According to r2SCAN ΔSCF on r2SCAN+rVV10 geometries, a Cl atom (in Cl2HHfO; bonded to Hf; one of 2 alike) of the adsorbed product of the step O-HfCl3* + H2O → O-HfCl2(OH)* + HCl (earlier: HfCl4 binds at O-H and loses Cl as HCl) on hydroxylated m-HfO₂(001) at a bridging OH coverage of 7.6 nm⁻² (adsorbed at a surface density of 0.95 × 10¹⁴ per cm²) (remark: its lab check passed, but had no case like this; the product may have lower forms) has a Cl 2p3/2 binding energy (referenced to the vacuum level of the adsorbate-free surface, calibrated to one measured line) of 203.40 eV.